DFT results

Within transition-state theory on RPBE//r2SCAN+rVV10, the reaction SiHCl3(g) → SiCl3* + H* (dissociative adsorption; SiCl3 goes to the Si atom and H to the Ge atom) at the two atoms of one dimer (bare Si and bare Ge) on otherwise H-covered Si(001)-2×1 (2.36 nm² cell) (remark: r2SCAN+rVV10 missed its lab check on barriers) is found to have a log10 of the reaction rate per free site in s⁻¹ from the gas at 1 Torr and 400 °C of -6.5, a log10 of the reaction rate per free site in s⁻¹ from the gas at 1 Torr and 600 °C of -4.6, a log10 of the reaction rate per free site in s⁻¹ from the gas at 1 Torr and 800 °C of -3.5 and a log10 of the reaction rate per free site in s⁻¹ from the gas at 1 Torr and 1000 °C of -2.6.

The reaction Zr-O-H* + HfCl4 → Zr-O-HfCl3* + HCl (next cycle's ligand exchange; following O-H* + ZrCl4 → O-ZrCl3* + HCl and then O-ZrCl3* + H2O → O-ZrCl2(OH)* + HCl and then O-ZrCl2(OH)* + H2O → O-ZrCl(OH)2* + HCl and then O-ZrCl(OH)2* + H2O → O-Zr(OH)3* + HCl; the grafted Zr is bonded to one O and one OH of the surface) on hydroxylated α-cristobalite SiO₂(101) with 4.9 single silanols per nm² (A = 1.63 nm² per surface cell) was studied in transition-state theory on RPBE//r2SCAN+rVV10 (remark: r2SCAN+rVV10 missed its lab check on barriers; a lower path may exist; the products lie above the transition state), where its log10 of the reaction rate per free site in s⁻¹ from the gas at 1 Torr and 400 °C equals -3.5, its base-10 logarithm of the rate constant (s⁻¹) at 100 °C, with the adsorbed state as the initial state equals -0.6, its base-10 logarithm of the rate constant (s⁻¹) at 200 °C, with the adsorbed state as the initial state equals 2.3, its base-10 logarithm of the rate constant (s⁻¹) at 300 °C, with the adsorbed state as the initial state equals 4.2 and its base-10 logarithm of the rate constant (s⁻¹) at 400 °C, with the adsorbed state as the initial state equals 5.5.

The etch step (*Si)2(*SiH)Si(OH) + HBr(g) → (*Si)2SiBr(OH) + *SiH2 (HBr breaking the Si-Si dimer bond) on OH,H-co-terminated Si(100)-(2×1), one OH and one H per dimer, with same-side placement of every OH in the row (surface area of 1.18 nm² per cell) was studied in transition-state theory on HSE06-D3(BJ)//r2SCAN+rVV10 (remark: r2SCAN+rVV10 missed its lab check on barriers), where its log10 of the reaction rate per free site (s⁻¹) from the gas at 1 Torr and 25 °C equals -7.3, its log10 of the reaction rate per free site (s⁻¹) from the gas at 1 Torr and 250 °C equals -3.1, its log10 of the reaction rate per free site (s⁻¹) from the gas at 1 Torr and 600 °C equals -0.7, its base-10 logarithm of the forward rate constant in s⁻¹ at 25 °C, with the adsorbed state as the initial state equals -5.1, its base-10 logarithm of the forward rate constant in s⁻¹ at 250 °C, with the adsorbed state as the initial state equals 2.7 and its base-10 logarithm of the forward rate constant in s⁻¹ at 600 °C, with the adsorbed state as the initial state equals 6.9.

Within transition-state theory on r2SCAN+rVV10, the ligand transfer F* + SiCl2(CH3)2 → Cl* + SiFCl(CH3)2, which hands Cl to a top Al atom (originally bonded to 2 O and 2 F) on amorphous-phase Al₂O₃, θ(F) = 7.2 nm⁻² (surface area of 1.11 nm² per cell) (remark: this method missed its lab check on barriers; one patch of a glass that a learned potential made; the barrier may be largely the molecule's release from another site; the surface is metastable, as it has a lower form) is found to have a log10 of the reaction rate per free site (s⁻¹) from the gas at 1 Torr and 150 °C of -1.1, a log10 of the reaction rate per free site (s⁻¹) from the gas at 1 Torr and 250 °C of -0.9, a log10 of the reaction rate per free site (s⁻¹) from the gas at 1 Torr and 350 °C of -0.7, a base-10 logarithm of the forward rate constant in s⁻¹ at 150 °C, with the adsorbed state as the initial state of 2.7, a base-10 logarithm of the forward rate constant in s⁻¹ at 250 °C, with the adsorbed state as the initial state of 4.5 and a base-10 logarithm of the forward rate constant in s⁻¹ at 350 °C, with the adsorbed state as the initial state of 5.6.

The etch step (*Ge)SiHF2 + HCl(g) → *GeH + SiHClF2(g) (HCl breaking the last Si-Ge back bond) on Ge(111), with one H on each top Ge atom (1.25 nm² cell) was studied in transition-state theory on HSE06-D3(BJ)//r2SCAN+rVV10 (remark: r2SCAN+rVV10 missed its lab check on barriers), where its log10 of the reaction rate per free site in s⁻¹ from the gas phase at 1 Torr and 25 °C equals -17.1, its log10 of the reaction rate per free site in s⁻¹ from the gas phase at 1 Torr and 250 °C equals -8.8, its log10 of the reaction rate per free site in s⁻¹ from the gas phase at 1 Torr and 600 °C equals -4.3, its log10 of the forward rate constant (s⁻¹) at 25 °C, starting from the adsorbed reactant equals -11.3 and its log10 of the forward rate constant (s⁻¹) at 250 °C, starting from the adsorbed reactant equals -1.7.

Within transition-state theory on ωB97M-V//r2SCAN+rVV10 with a CCSD(T) cluster correction, the reaction NH3(g) + H* → NH2* + H2(g) (exchange with a surface group; the two bonds swap partners) at a surface Si atom at a step's edge on hydrogen-covered (0001̄) face of 4H-SiC with bilayer-high surface steps (A = 2.62 nm² per surface cell) (remark: not checked against measurements) is found to have a log10 of the reaction rate per free site in s⁻¹ from the gas at 1 Torr and 1100 °C of -5.5, a log10 of the reaction rate per free site in s⁻¹ from the gas at 1 Torr and 1350 °C of -4.0 and a log10 of the reaction rate per free site in s⁻¹ from the gas at 1 Torr and 1600 °C of -2.8.